| Compound | Space group | Method | K$_{0}$ [GPa] |
|---|---|---|---|
| FeNiAl$_{2}$ | #123 | EAM (force field) | 89 |
| Zr$_{5}$Cu$_{2}$In | #139 | PET-OMat-S (machine-learned potential) | 97 |
| FeCoNi$_{6}$ | #123 | DFT (LDA) | 254 |
| NaAg$_{2}$ScCl$_{6}$ | #146 | MACE-MPA-0 (machine-learned potential) | 23 |
| ScFeNiGe$_{2}$ | #119 | SevenNet-0 (machine-learned potential) | 127 |
| C$_{2}$H$_{8}$CdI$_{2}$N$_{4}$O$_{2}$ | #14 | SevenNet-l3i5+D3(BJ) (machine-learned potential) | 13 |
| Fr8Pd4Bi3Sb | Imm2 | PET-MAD-S 1.6 (machine-learned potential) | 19 |
| Al$_{2}$Te$_{3}$ | #109 | DFT (r2SCAN) | 21 |